Ti6TeSe5 [Cmm2] was studied in r2SCAN+D3(BJ), where its ΔEf equals -1.2 eV atom⁻¹. Ca2Au3Bi [P6/mmm, hexagonal] was studied in DFT-LDA, where its ΔEf equals -0.7 eV atom⁻¹. Within r²SCAN, IrRhZn4Si2 [P-6m2] is found to have a ΔEf of -0.4 eV atom⁻¹. RhZn2Al6 [P-62m, hexagonal] was studied in r2SCAN+D3(BJ)-ATM, where its ΔEf equals -0.2 eV atom⁻¹. Within BEEF-vdW, CoPt2Cu [R-3m, rhombohedral] (remark: doubtful: it includes the strain energy of another functional's geometry) is found to have a ΔEf of -0.1 eV atom⁻¹. Within r²SCAN, NiPdZn10 [Imm2, orthorhombic] is found to have a ΔEf of -0.2 eV atom⁻¹. Pt4Zn3Au [Fmm2] was studied in DFT-LDA (remark: doubtful: it includes the strain energy of another functional's geometry), where its ΔEf equals -0.3 eV atom⁻¹. Ni10Sn3 [P63/m] was studied in HSE, where its ΔEf equals -0.1 eV atom⁻¹. Within r²SCAN, CaAuGa [Imm2, orthorhombic] is found to have a ΔEf of -0.8 eV atom⁻¹. Within SevenNet-0 (machine-learned potential), Ta2V2Si4As3P [I4mm] is found to have a ΔEf of -0.5 eV atom⁻¹. FrZnBi [P-6m2, hexagonal] was studied in PET-MAD-S 1.6 (machine-learned potential), where its ΔEf equals -0.3 eV atom⁻¹. Li3NbO4 [I-43m, cubic] was studied in SevenNet-0+D3(BJ) (machine-learned potential), where its ΔEf equals -2.5 eV atom⁻¹.